Simulation summary

ordered Ga0.2Al0.8As0.6Sb0.4 (11-20) (space group R3m, no. 160) (8.3-Å-thick slab) was studied in MACE-MPA-0 (machine-learned potential), where its surface energy equals 0.5 J/m².
The (0001) surface of SnO2 (space group P3221) (8.4 Å film) was studied in MACE-MPA-0 (machine-learned potential), where its surface energy equals 0.3 J/m².
The (110) surface of Fe2CoPd intermetallic (space group P4/mmm, no. 123) (3.9-Å-thick slab) was studied in DFT (PBE), where its surface energy equals 1.9 J/m².
BiCuOTe (100) (space group P4/nmm, no. 129) (4.1-Å-thick slab) was studied in MACE-MPA-0 (machine-learned potential), where its surface energy equals 0.2 J/m².